Simulation summary

At the RPBE level, the (100) face of monoclinic Pd8AuBi2 in C2/m shows an adsorption energy of COOH by RPBE of -0.22 eV, an adsorption energy of HCOO by RPBE of -0.30 eV and an adsorption energy of COOH less that of HCOO by RPBE of 0.07 eV.